* Mo(110), with half a layer of O in threefold hollows (2×1), surface Mo atom (bonded to O and 9 Mo, and to N and F of the adsorbate; 1.0 Å below the adsorbate-free surface's top heavy atom) beside reacted NF3 (split into N (on Mo) and 3 × F (on Mo)), coverage 0.89 per nm²: r²SCAN+rVV10 (remark: other products may be lower) bond length Mo-O 1.96 Å, shortest bond length Mo-Mo 2.56 Å, longest bond length Mo-Mo 3.34 Å, bond length Mo-N (to the adsorbate) 1.92 Å, bond length Mo-F (to the adsorbate) 2.09 Å